Calculated properties

Mg5Pd4Al [P4/mmm, #123]
functional: r²SCAN
V/N: 16.3 Å³ per atom

C24H24I6N12O2 [P-1, #2]
functional: r2SCAN+rVV10
V/N: 12.9 Å³ per atom

YbY2S4 [I-42d, #122]
functional: r²SCAN
V/N: 20.7 Å³ per atom

Ca2Pt4CuAl3 [P-4m2, #115]
functional: r²SCAN
V/N: 18.2 Å³ per atom

Rb4Pr3BiS8 [R-3m]
functional: r2SCAN+rVV10
V/N: 29.3 Å³ per atom

Ba2ThPoO6 [R-3, #148]
functional: r²SCAN
V/N: 17.7 Å³ per atom

C16H12N4O4Zn [C2/c, #15]
functional: r2SCAN+rVV10
V/N: 9.9 Å³ per atom

PbMgNiO4 [Imma]
functional: r2SCAN+U
V/N: 12.2 Å³ per atom